First-principles data

[DFT (LDA)] BeIr2Si in Fm-3m, No. 225: magnetic moment per atom = 0.00 μB/atom